First-principles data

tetragonal CoNi₃Sn₈ [P4/mmm, No. 123] by SevenNet-l3i5 (machine-learned potential) => softest optical mode frequency at q = 0 (negative if unstable) 30.07 cm⁻¹
rhombohedral Na₂Li₂OS [R3̄m, No. 166] by GGA-PBEsol => softest optical mode frequency at q = 0 (negative if unstable) -225.7 cm⁻¹
tetragonal CuAlSiSe₄ [I4̄, No. 82], ε_biax = +3% in the (001) plane, all other strains zero by PET-OMat-S (machine-learned potential) => softest optical mode frequency at q = 0 (negative if unstable) 67.78 cm⁻¹
orthorhombic MgAg₂ [Cmcm, No. 63], 4 GPa by GGA-PBEsol => softest optical mode frequency at q = 0 (negative if unstable) 69.36 cm⁻¹
D022 TiAl3 [I4/mmm], at 6 GPa by GGA-PBEsol => softest optical mode frequency at q = 0 (negative if unstable) 218.9 cm⁻¹
monoclinic YIn₄N₅ [C2/m, No. 12], at the lattice parameters of YSc₄N₅ by GGA-PBEsol => softest optical mode frequency at q = 0 (negative if unstable) 124.0 cm⁻¹
K3Sb [Fm-3m], at 2 GPa by PBE+D3 => softest optical mode frequency at q = 0 (negative if unstable) 78.98 cm⁻¹
Zn2SSe [P-4m2], +1% biaxial strain in the (001) plane by Stillinger-Weber (force field) => softest optical mode frequency at q = 0 (negative if unstable) 138.6 cm⁻¹
rhombohedral SbAlNP [R3m, No. 160] by PET-OMAD-S (machine-learned potential) => softest optical mode frequency at q = 0 (negative if unstable) 74.08 cm⁻¹
tetragonal RbCdSb [P4/nmm, No. 129], (001)-plane biaxial strain: +1.2% by GGA-PBEsol => softest optical mode frequency at q = 0 (negative if unstable) 39.59 cm⁻¹
CdSn4S2Te3 [I4mm] by PET-MAD-S 1.6 (machine-learned potential) => softest optical mode frequency at q = 0 (negative if unstable) -117.4 cm⁻¹
MgZnH2F2 [Cmmm] by GGA-PBEsol => softest optical mode frequency at q = 0 (negative if unstable) -558.2 cm⁻¹
HfZrO4 [P-4m2], +2% uniaxial strain along [001] by GGA-PBE => softest optical mode frequency at q = 0 (negative if unstable) 40.48 cm⁻¹, average high-frequency dielectric constant 5.209, static refractive index n(0) averaged over directions 2.282, birefringence (n_e − n_o) -0.140
rhombohedral HfTi₄N₅ [R3̄m, No. 166] by PET-OMAD-S (machine-learned potential) => softest optical mode frequency at q = 0 (negative if unstable) 107.7 cm⁻¹
monoclinic zinc metastannate [P2/c, No. 13] by r²SCAN => softest optical mode frequency at q = 0 (negative if unstable) 47.47 cm⁻¹
orthorhombic HfZrSi₂O₈ [C222, No. 21] by r²SCAN => softest optical mode frequency at q = 0 (negative if unstable) 97.02 cm⁻¹